First-principles data

CoSi2 in Fm-3m, C1 (fluorite) structure, hydrostatic pressure held at 4 GPa, pulled along [111] with the remaining stresses relaxed to that hydrostatic state, stress and strain zeroed after pressurization; r2SCAN meta-GGA (remark: the structure may change to another form before the highest stress); d(Si–Si) (most elongated Si–Si bond, tensile strain ε = 9.4%): 2.843 angstrom; d(Si–Si) (most elongated Si–Si bond, tensile strain ε = 10%): 2.859 angstrom; d(Si–Si) (most elongated Si–Si bond, tensile strain ε = 12.5%): 2.907 angstrom; d(Si–Si) (most elongated Si–Si bond, tensile strain ε = 15%): 2.951 angstrom; d(Si–Si) (most elongated Si–Si bond, tensile strain ε = 17.5%): 2.996 angstrom; d(Si–Si) (most elongated Si–Si bond, tensile strain ε = 20%): 3.032 angstrom
Si in Fd-3m, ordered alloy with Se on 1 of 16 Si sites, neutral Si15Se cell of symmetry F-43m, in shear on (111) along [11-2], other stresses relaxed; r2SCAN meta-GGA; separation of the neighboring silicon atoms pulled apart most when sheared to 0% strain: 2.325 angstrom; separation of the neighboring silicon atoms pulled apart most when sheared to 1.4% strain: 2.329 angstrom; separation of the neighboring silicon atoms pulled apart most when sheared to 3.5% strain: 2.334 angstrom; separation of the neighboring silicon atoms pulled apart most when sheared to 7% strain: 2.342 angstrom; separation of the neighboring silicon atoms pulled apart most when sheared to 10.5% strain: 2.353 angstrom; separation of the neighboring silicon atoms pulled apart most when sheared to 14% strain: 2.364 angstrom